First-principles data

r²SCAN gives Mg3Ag4Zn2In2 (space group P-3m1, no. 164) an In 5p PDOS per atom integrated over occupied states of 2.7 and a centroid of the occupied In 5p PDOS (E_F = 0) of -3.23 eV.
r²SCAN predicts that BaGaF5 (space group C2/c, no. 15) has a Ba 5p PDOS per atom integrated over occupied states of 5.9, a barycentre of the filled part of the Ba 5p band referenced to the valence band edge E_v of -8.29 eV, a Ga 4s PDOS per atom integrated over occupied states of 0.4, a barycentre of the filled part of the Ga 4s band referenced to the valence band edge E_v of -4.57 eV, a Ga 4p PDOS per atom integrated over occupied states of 0.6 and a barycentre of the filled part of the Ga 4p band referenced to the valence band edge E_v of -2.57 eV.
r²SCAN gives CaScIO6 (space group P-31c, no. 163) a Sc 3d PDOS per atom integrated over occupied states of 1.1, a barycentre of the filled part of the Sc 3d band referenced to the valence band edge E_v of -2.33 eV, an I 5p PDOS per atom integrated over occupied states of 1.4, a barycentre of the filled part of the I 5p band referenced to the valence band edge E_v of -5.68 eV, an O 2p PDOS per atom integrated over occupied states of 5.0 and a barycentre of the filled part of the O 2p band referenced to the valence band edge E_v of -1.94 eV.
r2SCAN+U predicts that Ni3Mn2Cr(PO4)6 (space group P1, no. 1) has a P 3p PDOS per atom integrated over occupied states of 1.0, a centroid of the occupied P 3p PDOS (E_F = 0) of -5.45 eV, an O 2p PDOS per atom integrated over occupied states of 5.0 and a centroid of the occupied O 2p PDOS (E_F = 0) of -3.39 eV.